DFT results

An isolated sheet of Bi2ScSbSe6 was studied in HSE, where its computed largest energy gap near the Fermi level equals 1.353 eV and its computed energy gap between occupied and unoccupied states equals 1.353 eV.